r2SCAN+rVV10 predicts that a neutral Si atom on In's site in adsorbate-free InP(111)A in its (2×2) phase (1.80 nm² cell) has a bond-averaged d(Si–host) for Si in the surface atomic layer of 2.28 Å, a mean Si–host bond length d_avg at a site in the third atomic layer of 2.29 Å and a mean Si-host bond length, fifth atomic layer of 2.30 Å.